Simulation summary

At the LAK on r²SCAN geometries level, a Ga atom (bonded to 4 O; 3.16 Å from the defect) at interstitial H (charge -1; as a hydroxyl; nearest metals Ga at 2.5 Å, Ga at 2.7 Å, In at 2.8 Å, Ga at 3.2 Å and Zn at 3.2 Å) in amorphous form of InGaZnO₄ (remark: such values missed their lab check; a learned potential made the glass; it may ionize in a larger cell; metals trap two of the electrons, and in HSE06 such forms are almost never as stable as charge +1; includes a lasting rearrangement of the glass) shows a gallium-71 quadrupolar coupling C_Q of 21.0 MHz.